Computed values

r2SCAN predicts that Ge1 O6 Si2 [C222] (biaxially strained by -0.8% in the (001) plane) has an elastic strain energy of 0.727 meV atom⁻¹ and a ⟨σ_∥⟩ (tension positive) of -1.005 GPa. Stillinger-Weber (force field) gives Cd1 Hg1 S2 [P3m1] (biaxially strained by +1.6% in the (10-10) plane) an elastic strain energy of 4.738 meV atom⁻¹ and a ⟨σ_∥⟩ (tension positive) of 1.890 GPa.